Simulation summary

With ωB97M-V/SMD//B3LYP-D4 with no outer waters, we obtain for aqueous [Co(H3SiO4)2(H2O)4]⁺ (octahedral, singlet, ligand bound by 2 O, protonated at O ×6; ligand, in any protonation state: silicate) a lowest Wiberg bond index from cobalt to the ligand's O of 0.45, a greatest Co–O bond order (Wiberg) to the ligand of 0.48, a lowest Co–H2O bond order (Wiberg) of 0.28 and a highest Wiberg bond index (WBI) between Co and a coordinated water molecule of 0.34.